BaAu2Al2 (I4/mmm) by DFT (r2SCAN) => imaginary dielectric function ε2 (interband only) at 0.5 eV 51, imaginary dielectric function ε2 (interband only) at 0.75 eV 32, imaginary dielectric function ε2 (interband only) at 1 eV 40, imaginary dielectric function ε2 (interband only) at 1.25 eV 29, imaginary dielectric function ε2 (interband only) at 1.5 eV 18, imaginary dielectric function ε2 (interband only) at 2 eV 12